formula & space group & method & K0 [GPa] \\
\hline
Fe2CeGe2 & I4/mmm, No. 139 & r²SCAN & 104 \\
PtIr2La4 & I-42d, No. 122 & r²SCAN & 70 \\
Sb4O5Cl2 & P2_1/c, No. 14 & r2SCAN+rVV10 & 38 \\
AlCr3V & Cm, No. 8 & r²SCAN & 114 \\
Sr4Pd4O11 & Pm & r²SCAN & 135 \\
Y2ZnPtO6 & P21/c & r²SCAN & 186 \\
Au3YF12 & R-3c, No. 167 & r²SCAN & 49 \\
ThCu2 & P6/mmm & r²SCAN & 102 \\